{"formula": "double perovskite BiCuCs₂Cl₆", "sg": "Fm3̄m", "xc": "GLLB-SC", "effective mass of electrons [m_0]": 0.38}
{"formula": "Si₁₁GeN₁₆", "sg": "P1", "case": "under uniaxial strain of -1% in the [001] direction", "xc": "GFN1-xTB (tight binding)", "E(ε) − E(0) [meV atom⁻¹]": 0.845, "applied uniaxial stress (σ > 0 for tension) [GPa]": -2.335}
{"formula": "YTlOSe", "sg": "Pmm2", "case": "-0.8% biaxial strain in the (010) plane", "xc": "PBE", "cell length a [Å]": 3.778, "b lattice parameter [Å]": 4.666, "lattice constant c [Å]": 6.647, "ρ_calc [g cm⁻³]": 5.502, "mean nearest-neighbour distance [Å]": 2.493, "minimum first-shell distance around Tl [Å]": 2.939}
{"formula": "copper indium aluminum oxide Cu₂InAlO₄", "sg": "P3̄m1", "case": "under biaxial strain of +2% in the (101̄0) plane", "xc": "PET-OMAD-S+D3(BJ) (machine-learned potential)", "E(ε) − E(0) [meV atom⁻¹]": 9.467, "average in-plane normal stress (+ tensile, − compressive) [GPa]": 6.468}
{"formula": "Ge₅C₃", "sg": "P4̄3m", "case": "under uniaxial strain of +2% in the [001] direction", "xc": "PET-OMat-S (machine-learned potential)", "E(ε) − E(0) [meV atom⁻¹]": 3.368, "applied uniaxial stress (σ > 0 for tension) [GPa]": 3.648}
{"formula": "MnFePdNi5", "sg": "Immm", "case": "+2.4% biaxial strain in the (010) plane, other dimensions held", "xc": "PBEsol", "mean nearest-neighbour distance [Å]": 2.530, "minimum first-shell distance around Ni [Å]": 2.530, "maximum first-shell bond length around nickel [Å]": 2.589}
{"formula": "barium bismuth niobium oxide Ba₂BiNbO₆", "sg": "P4/mmm", "xc": "MACE-MPA-0 (machine-learned potential)", "G_H [GPa]": 49.58, "E_Hill [GPa]": 128.6, "elastic stiffness constant C11 [GPa]": 215.7, "elastic stiffness constant C12 [GPa]": 53.24, "elastic stiffness constant C13 [GPa]": 51.00, "elastic stiffness constant C33 [GPa]": 209.9}
{"formula": "lanthanum bismuth aluminum oxide La₂BiAlO₆", "sg": "P4/mmm", "xc": "PBE", "remark": "doubtful", "electronic density of states near the Fermi level (within about 0.2 eV) [states/eV per atom]": 0.339}
{"formula": "B₅NP₄", "sg": "Cm", "case": "under uniaxial strain of -2% in the [010] direction", "xc": "PBE+D3(BJ)", "theoretical E_g (direct) [eV]": 1.150}
{"formula": "double perovskite InAgCs₂F₆", "case": "under uniaxial strain of +1.5% in the [001] direction", "xc": "GLLB-SC", "effective mass of electrons [m_0]": 0.50}
{"formula": "B1 LaP", "case": "strained +3.6% in shear between [110] and [001]", "xc": "PBEsol", "remark": "doubtful", "electronic density of states near the Fermi level (within about 0.2 eV) [states/eV per atom]": 0.117}
{"formula": "AuSi₂N₃", "sg": "Cmc2₁", "case": "under biaxial strain of +2.4% in the (100) plane", "xc": "PET-OMat-S+D3(BJ) (machine-learned potential)", "E(ε) − E(0) [meV atom⁻¹]": 14.06, "average in-plane normal stress (+ tensile, − compressive) [GPa]": 8.351}
{"formula": "potassium lanthanum ruthenium oxide KLaRu₂O₆", "sg": "Amm2", "xc": "PBEsol", "mean atomic volume [A^3/atom]": 12.0}
{"formula": "zirconium tantalum nitride ZrTa₂N₃", "sg": "P3̄m1", "xc": "RPBE", "electronic density of states near the Fermi level (within about 0.2 eV) [states/eV per atom]": 0.363}
{"formula": "Zn₄CdS₄Se", "sg": "R3m", "case": "under biaxial strain of +1.5% in the (0001) plane", "xc": "PET-MAD-S 1.6 (machine-learned potential)", "E(ε) − E(0) [meV atom⁻¹]": 3.819, "average in-plane normal stress (+ tensile, − compressive) [GPa]": 1.869}
{"formula": "CoLi₄TeO₆", "sg": "C2", "xc": "PBE+U", "cell length a [Å]": 5.244, "b lattice parameter [Å]": 9.026, "lattice constant c [Å]": 5.204, "angle between the a and c axes of the conventional cell [degrees]": 110.5}